First-principles data

Q: What does r²SCAN give for melt-quenched amorphous Sn0.51Al0.3Si0.19O1.85 (remark: a learned potential made the glass)?
A: The static relative permittivity is 13.124.

Task: estimate the r2SCAN+rVV10 result for melt-quenched amorphous Si–C–H (14 at.% Si, 71 at.% C and 15 at.% H, mass density 2.812 g cm⁻³) (remark: a learned potential made the glass; the glass is under strong stress).
Answer: specific heat capacity in the harmonic approximation at 100 K 0.135 J g⁻¹ K⁻¹, specific heat capacity in the harmonic approximation at 150 K 0.284 J g⁻¹ K⁻¹, specific heat capacity in the harmonic approximation at 200 K 0.445 J g⁻¹ K⁻¹, specific heat capacity in the harmonic approximation at 250 K 0.604 J g⁻¹ K⁻¹, specific heat capacity in the harmonic approximation at room temperature 0.753 J g⁻¹ K⁻¹ and specific heat capacity in the harmonic approximation at 400 K 1.01 J g⁻¹ K⁻¹

Task: estimate the r2SCAN+rVV10 result for amorphous Hf67Al27Zr6 oxide (remark: a learned potential made the glass).
Answer: electronic dielectric constant ε_el 4.08 and static relative permittivity 22.5

Task: estimate the r2SCAN+rVV10 result for amorphous Ge24Se76 (remark: a learned potential made the glass).
Answer: density 4.117 g/cc, E 13.678 GPa, average CN 2.480, avg. bond length 2.376 Å and energy of formation -0.136 eV/atom